First-principles data

Q: What does r2SCAN meta-GGA give for ClFGe (P4/nmm)?
A: The CBM effective mass is 0.50 m0.